Calculations on Cs2CuH4 (I4/mmm) with LDA yield a N(E) within ~0.2 eV of EF of 0.560 states/eV per atom. Calculations on Rb2AsGeH (P21/m) with PBEsol (remark: without LO-TO splitting) yield a highest-frequency Γ mode without LO–TO splitting of 1545 cm^-1.